Computed values

Crystal; Functional; Shortest bond from adsorbate P to surface Cu [Å]; Shortest bond from adsorbate P to surface Al [Å]; C-H bond length within the adsorbate [Å]; C-P bond length within the adsorbate [Å]
P(CH3)2 adsorbed on the Al/Cu-terminated (101) surface of θ-CuAl2; rev-vdW-DF2; 2.25; 2.35; 1.10; 1.84